Formula	Space group	Case	Theory	Remark	Result
Mo<sub>3</sub>Si	Pm-3n, #223	chromium replacing molybdenum (CrMo), chemical-potential range limited by precipitation of the pure elements or by vacancies forming spontaneously, without other compounds as competing phases	RPBE on r2SCAN geometries	not checked against measurements	dissolution energy of Cr from bulk Cr (Mo-rich) 0.24 eV; dissolution energy of Cr from bulk Cr (Si-rich) -0.17 eV
RhSi	Pnma, #62	helium trapped by the rhodium vacancy, He surrounded by 6 Si and 4 Rh, including the cost of creating the vacancy, relative to gas-phase He and pure elemental Rh	r2SCAN	not checked against measurements	solution energy without ZPE correction 4.51 eV; ZPE-corrected solution energy 4.61 eV